Calculated properties

r2SCAN + spin-orbit coupling gives Cu2In2SeS3 (C2) a VB spin splitting of 1 meV, a valence-band spin-splitting constant of 0.11 eV Å, a conduction band spin-splitting energy of 2 meV and a spin-splitting parameter α of the conduction band of 0.33 eV Å.

r2SCAN + spin-orbit coupling predicts that Sc(BF$_4$)$_3$ (P6$_3$/m, no. 176) has a VB spin splitting of 0.00 meV, a valence-band spin-splitting constant of 0.00 eV Å, a conduction band spin-splitting energy of 0.00 meV and a spin-splitting parameter α of the conduction band of 0.00 eV Å.